Q: What does r2SCAN+rVV10 give for Rb$_{6}$SnI$_{8}$ [R$\bar{3}$, #148]?
A: The density is 3.95 g/cm³, the energy above competing phases is 25 meV/atom and the cohesive energy is 2.80 eV/atom.

Task: estimate the r2SCAN meta-GGA result for Ag$_{3}$B$_{5}$O$_{9}$ [P$\bar{6}$m2, #187].
Answer: density 3.61 g/cm³, energy above competing phases 253 meV/atom and cohesive energy 5.53 eV/atom

Task: estimate the r2SCAN meta-GGA result for BiThTe [P4/nmm, #129].
Answer: density 9.98 g/cm³, energy above competing phases -27 meV/atom, cohesive energy 4.56 eV/atom and states at Fermi level 0.42 per eV per atom

Q: What does r2SCAN meta-GGA give for YMg$_{3}$Rh [P2$_{1}$/m, #11]?
A: The density is 4.03 g/cm³, the energy above competing phases is 20 meV/atom, the cohesive energy is 3.32 eV/atom and the states at Fermi level is 0.43 per eV per atom.

Task: estimate the r2SCAN+rVV10 result for SrBiO2I [Pnma].
Answer: density 6.66 g/cm³, energy above competing phases 19 meV/atom and cohesive energy 4.37 eV/atom

Experimentally, BAs (F-43m) has a density of 5.22 g/cm³.
Q: What does r2SCAN meta-GGA give for wurtzite BAs [P63mc]?
A: The density is 5.20 g/cm³, the energy above competing phases is 30 meV/atom and the cohesive energy is 4.62 eV/atom.

Task: estimate the r2SCAN+rVV10 result for NaSr$_{2}$SbS$_{4}$ [Cm, #8].
Answer: density 3.54 g/cm³, energy above competing phases 10 meV/atom and cohesive energy 4.16 eV/atom

Q: What does rev-vdW-DF2 give for Te$_{4}$I [R$\bar{3}$m, #166]?
A: The density is 6.30 g/cm³, the energy above competing phases is 112 meV/atom and the states at Fermi level is 0.72 per eV per atom.

Q: What does r2SCAN meta-GGA give for Tl$_{2}$ZnSiTe$_{4}$ [I$\bar{4}$2m, #121]?
A: The density is 6.70 g/cm³, the energy above competing phases is 0 meV/atom and the cohesive energy is 2.78 eV/atom.

Q: What does r2SCAN meta-GGA give for Ba$_{2}$Hf$_{2}$Ge$_{3}$O$_{12}$ [I4$_{1}$/acd, #142]?
A: The density is 6.23 g/cm³, the energy above competing phases is 100 meV/atom and the cohesive energy is 6.00 eV/atom.

Task: estimate the r2SCAN meta-GGA result for SnTaS$_{2}$ [P6$_{3}$/mmc, #194].
Answer: density 7.18 g/cm³, energy above competing phases 3 meV/atom, cohesive energy 5.23 eV/atom and states at Fermi level 0.26 per eV per atom

Q: What does r2SCAN meta-GGA give for NaBaBr$_{3}$ [Pnma, #62]?
A: The density is 4.31 g/cm³, the energy above competing phases is 33 meV/atom and the cohesive energy is 3.64 eV/atom.

As measured, LaNbO4 (monoclinic, C2/c) has a density of 5.906 g/cm³ (powder, X-ray density, XRD unit cell).
Task: estimate the r2SCAN meta-GGA result for lanthanum niobate [P2$_{1}$, #4].
Answer: density 5.96 g/cm³, energy above competing phases 31 meV/atom and cohesive energy 7.01 eV/atom

Task: estimate the r2SCAN+rVV10 result for HgTiSe2 [P-3m1].
Answer: density 6.92 g/cm³, energy above competing phases 40 meV/atom, cohesive energy 3.70 eV/atom and states at Fermi level 0.26 per eV per atom

Task: estimate the r2SCAN+U result for Tl$_{3}$Ni$_{4}$InO$_{14}$ [R$\bar{3}$m, #166].
Answer: density 8.53 g/cm³ and energy above competing phases 62 meV/atom

Task: estimate the r2SCAN meta-GGA result for Cu$_{2}$AuVSe$_{4}$ [P$\bar{3}$m1, #164].
Answer: density 6.76 g/cm³, energy above competing phases 117 meV/atom, cohesive energy 3.65 eV/atom and states at Fermi level 0.49 per eV per atom

Q: What does r2SCAN meta-GGA give for CsBaBi [Pnma]?
A: The density is 5.21 g/cm³, the energy above competing phases is -52 meV/atom and the cohesive energy is 2.59 eV/atom.

Q: What does DFT (PBEsol) give for Heusler MgNi$_{2}$Sb?
A: The density is 7.73 g/cm³, the energy above competing phases is 70 meV/atom and the states at Fermi level is 0.41 per eV per atom.

Q: What does r2SCAN+rVV10 give for AlH2SI3 [P21]?
A: The density is 3.53 g/cm³, the energy above competing phases is -36 meV/atom and the cohesive energy is 2.80 eV/atom.

Task: estimate the r2SCAN meta-GGA result for Cd3InGa2As3S3 [Pmm2].
Answer: density 5.06 g/cm³, energy above competing phases 29 meV/atom and cohesive energy 2.99 eV/atom

Task: estimate the r2SCAN meta-GGA result for TmMg$_{7}$Pd$_{8}$Sn$_{8}$ [F$\bar{4}$3m, #216].
Answer: density 6.99 g/cm³, energy above competing phases 13 meV/atom and states at Fermi level 0.49 per eV per atom

Q: What does r2SCAN meta-GGA give for spinel ZnSc$_{2}$O$_{4}$?
A: The density is 4.38 g/cm³, the energy above competing phases is 41 meV/atom and the cohesive energy is 6.17 eV/atom.

Measurements on SbOCl (P21/c) find a density of 4.31 g/cm³.
Q: What does r2SCAN+rVV10 give for antimonyl chloride [P2$_{1}$/c, #14]?
A: The density is 4.40 g/cm³, the energy above competing phases is -16 meV/atom and the cohesive energy is 3.66 eV/atom.

Q: What does rev-vdW-DF2 give for SnICl [Pnma, #62]?
A: The density is 4.97 g/cm³ and the energy above competing phases is -7 meV/atom.

Q: What does r2SCAN+rVV10 give for Li3ScTiV3Co5Ge5 [Cm]?
A: The density is 6.74 g/cm³, the energy above competing phases is 33 meV/atom and the cohesive energy is 4.54 eV/atom.

Q: What does r2SCAN meta-GGA give for Ba$_{4}$Zn$_{4}$Sn$_{19}$ [I$\bar{4}$3m, #217]?
A: The density is 6.10 g/cm³, the energy above competing phases is 2 meV/atom and the cohesive energy is 3.11 eV/atom.

Q: What does r2SCAN meta-GGA give for Li2MgGa [R-3m]?
A: The density is 2.57 g/cm³, the energy above competing phases is 35 meV/atom, the cohesive energy is 2.15 eV/atom and the states at Fermi level is 0.28 per eV per atom.

Task: estimate the r2SCAN meta-GGA result for TiWC$_{2}$ [P6$_{3}$/mmc, #194].
Answer: density 10.51 g/cm³, energy above competing phases 10 meV/atom, cohesive energy 7.57 eV/atom and states at Fermi level 0.09 per eV per atom

Q: What does r2SCAN meta-GGA give for KNaSnSi3As6 [C2/c]?
A: The density is 3.80 g/cm³, the energy above competing phases is 14 meV/atom and the cohesive energy is 3.34 eV/atom.

Task: estimate the r2SCAN meta-GGA result for MgSnP$_{2}$ [P4$_{1}$2$_{1}$2, #92].
Answer: density 3.24 g/cm³, energy above competing phases 64 meV/atom and cohesive energy 3.29 eV/atom

Q: What does r2SCAN+D4 give for Hg3O2 [R32]?
A: The density is 11.05 g/cm³ and the energy above competing phases is 126 meV/atom.

Task: estimate the r2SCAN meta-GGA result for TiTa10Nb3C7 [P3m1].
Answer: density 12.76 g/cm³, energy above competing phases 24 meV/atom, cohesive energy 8.13 eV/atom and states at Fermi level 0.27 per eV per atom